First-principles data

Calculations on Hf-site Zn near the a-HfO2/a-InGa3Zn2O8 interface (a-HfO2 side, 2.5 Å from interface 2, site with 6 O nearest neighbors) with r2SCAN meta-GGA (remark: one site in one model; shallow levels aren't counted; includes a wider rearrangement of the stack) yield a lowest-formation-energy charge state with the Fermi level at the valence band edge of amorphous InGa3Zn2O8 of 3 e and a thermodynamically stable charge state for EF at the a-InGa3Zn2O8 CBM of -2 e.
Calculations on Ga_i point defect near the interface of a-Al2O3 on a-InGa3Zn2O8 (interface 1, 1.8 Å into a-InGa3Zn2O8, charge +3: bonded to 4 O, charge +1: bonded to 3 O + 1 Zn) with HSE06 hybrid DFT (remark: one site in one model; shallow levels aren't counted; includes a wider rearrangement of the stack; its depth differs with its charge) yield a lowest-formation-energy charge state with the Fermi level at the valence band edge of amorphous InGa3Zn2O8 of 3 e and a thermodynamically stable charge state for EF at the a-InGa3Zn2O8 CBM of 1 e.